Simulation summary

| Formula | Symmetry | System | Theory | Remark | Result |
|---|---|---|---|---|---|
| NaBiS2 | P4/mmm, No. 123 | - | DFT-LDA | - | mean atomic volume 22.0 A^3/atom |
| LuGaSn2 | P4/nmm, No. 129 | - | r2SCAN+D3(BJ) | - | calculated bandgap energy 0.00 eV |
| Ca2MgO3 | P-3m1, No. 164 | - | MACE-MPA-0 (machine-learned potential) | - | mean atomic volume 12.6 A^3/atom |
| Pt2B | P4/mmm, No. 123 | - | r2SCAN meta-GGA | - | mean atomic volume 13.0 A^3/atom |
| Pt4NiAg | P4/mmm, No. 123 | spin-polarized, FM | DFT (PBEsol) | - | total magnetic moment per atom 0.23 μB/atom |
| CoNi | Pmma, No. 51 | under 10 GPa pressure | DFT-LDA | - | orbital magnetic moment of the most magnetic element 0.067 μB |
| Lu6MnAs2 | P-62m, No. 189 | - | PET-OMat-S (machine-learned potential) | without LO-TO splitting | highest optical phonon frequency at Γ 209 1/cm |
| La3YLu2O9 | P3m1, No. 156 | uniaxial strain ∥ [0001]: +1% | HSE06 hybrid DFT | - | calculated bandgap energy 5.35 eV |
| Pb2FeTaO6 | Pmm2 | +2% uniaxial strain along [001] | DFT (PBEsol) | not the ground state | total magnetic moment per atom 0.41 μB/atom |
| ordered LaCuAl0.5In0.5Ga2 | Pmm2, No. 25 | +1.5% biaxial strain parallel to (100) | DFT (PBEsol) | - | calculated bandgap energy 0.00 eV |
| ZrPtS4 | P2/m, No. 10 | uniaxial strain ∥ [001]: -1% | r2SCAN+D3(BJ) | - | a 5.794 Å; cell parameter along the b axis 3.621 Å; lattice parameter c 5.868 Å; ρ 5.597 g cm⁻³; nearest-neighbor distance averaged over all atoms 2.446 Å; shortest Pt–neighbor distance in the first coordination shell 2.419 Å |
| Pt2ZrS3Te3 | P3m1, No. 156 | - | rev-vdW-DF2 | - | D(E) averaged from about 0.2 eV below to about 0.2 eV above EF 0.495 states/eV per atom |
| Cd5Cu | P4/mmm, No. 123 | - | DFT (PBEsol) | - | mean atomic volume 19.1 A^3/atom |
| ordered MgW0.5Mo0.5N2 | P-6m2, No. 187 | - | AM05 | - | effective mass of electrons 0.61 m_e |
| Sr2SeI2 | R-3m, No. 166 | - | rVV10 | - | formation energy per atom -2.07 eV per atom |
| Sr3Pd3Ga2Sn | Imm2, No. 44 | - | r2SCAN meta-GGA | - | ρ 6.665 g cm⁻³; nearest-neighbor distance averaged over all atoms 2.804 Å; a 8.737 Å; cell parameter along the b axis 13.03 Å; lattice parameter c 7.358 Å |
| Al6Se5S | P3m1, No. 156 | under 1.5 GPa pressure | TASK | - | calculated minimum direct band gap 3.321 eV |
| Ta9Ir | C2/m, No. 12 | uniaxial strain ∥ [010]: -1% | r2SCAN meta-GGA | - | D(E) averaged from about 0.2 eV below to about 0.2 eV above EF 0.861 states/eV per atom; energy difference ΔE with respect to the unstrained lattice 1.025 meV atom⁻¹; tension-positive uniaxial stress -1.859 GPa |
| Sr2Pd3ZnGa4 | P-4m2, No. 115 | - | PET-OMat-S (machine-learned potential) | - | compression modulus 70 GPa |
| Au2MgSiSeTe3 | P1, No. 1 | - | DFT (PBEsol) | - | hole eff. mass (directional harmonic avg.) 0.725 m_e |
| Nb3Ru3Ga2 | R3m, No. 160 | - | PET-MAD-S 1.6 (machine-learned potential) | - | formation energy per atom -0.35 eV per atom |
| Ga4S4TeSe | Cm | on the lattice of Al4S4TeSe | HSE06+D3 | - | calculated bandgap energy 0.74 eV |
| Ba3IrO6 | C2/m, No. 12 | - | HSE06 hybrid DFT | - | a 10.47 Å; cell parameter along the b axis 6.079 Å; lattice parameter c 6.298 Å; ρ 6.943 g cm⁻³; nearest-neighbor distance averaged over all atoms 2.146 Å; β (conventional cell) 123.3 deg |
| Sc5AgAu4 | P4/mmm, No. 123 | - | HSE06 hybrid DFT | doubtful | D(E) averaged from about 0.2 eV below to about 0.2 eV above EF 0.463 states/eV per atom |